Computed values

Compound; Space group; System; Method; Remark; Result
(110) zincblende mercury telluride surface; -; 11.5 Å film; PBEsol; -; surface energy 0.2 J/m2
Bi4Sb3As; R3m; -; PW91; doubtful: it includes the strain energy of another functional's geometry; energy of mixing from BiSb and BiAs in the R3m structure 15.71 meV/atom
molybdenum diselenide; -; neutral Se vacancy (V_Se) in a sheet, 36-atom cell; PBEsol; -; electron affinity 4.4 eV
CoFeMo2Cr2B4; P2/m; -; SCAN; doubtful: it includes the strain energy of another functional's geometry; formation energy -0.4 eV/atom
Ta3W4Mo; Pmm2; Nb substituting for Ta (12-fold site), 8.33% Nb; PBEsol; -; "lattice constant a 5.111 Å; lattice constant b 5.128 Å; lattice constant c 5.073 Å; mean distance from the doped site to its 12 nearest neighbours 2.858 Å; change in volume per atom -0.017 %"
GeBiSbTe4; -; two-dimensional (2D) nanosheet; PBEsol; -; "calculated widest gap near the Fermi level 0.824 eV; calculated gap between filled and empty levels 0.824 eV"
Hf2ZrS6; C2/m; -; PBE+D3(BJ); -; formation energy -1.7 eV/atom
ReMoS4; C2/m; two-dimensional (2D) nanosheet, 2 layers; PBE+D3(BJ); -; "mean distance to the nearest neighbour 2.386 Å; height between the outermost atoms 9.313 Å; mean spacing of the layers 6.026 Å"
(10-10) silver bifluoride surface; R-3m; 8.9 Å film; PBE+D4; doubtful: it includes the strain energy of another functional's geometry; surface energy 0.4 J/m2
Al6Cu; C2/m; -; PBEsol; -; density of states within about 0.2 eV of the Fermi level 0.386 states/eV per atom
(001) rutile-type palladium(II) fluoride surface; P42/mnm; 8.7 Å film; PBEsol; -; "mean distance to the nearest neighbour 2.028 Å; distance between the film's outermost nuclei 6.740 Å; shortest distance between two atoms 1.990 Å"
Ti3Sr2BaO9; P-3m1; vanadium substituting for Ti (site 1 of 2), 1 in 9; r2SCAN; -; "calculated widest gap near the Fermi level 1.661 eV; calculated gap between filled and empty levels 0.000 eV"